| Compound | Space group | Method | Remark | ΔE_mix vs. P-3m1 SnSe2 and P-3m1 HfSe2 [meV/atom] |
|---|---|---|---|---|
| HfSnSe4 | P2/m | LDA | doubtful: it includes the strain energy of another functional's geometry | 58.56 |